Simulation summary

Ba₄MnTa₃O₁₂ (Im3̄m, cubic) was studied in r2SCAN+U, where its calculated electronic band gap equals 0.00 eV. Within r2SCAN, Ti₃C₂As (P6₃/mmc, hexagonal) is found to have an elastic shear modulus of 99.4 GPa, a modulus of elasticity of 256 GPa, a Poisson ratio of 0.29, a mass per unit volume of 5.51 g/cc, an inverse volume compressibility of 203 GPa and an elastic anisotropy (universal index) of 1.1.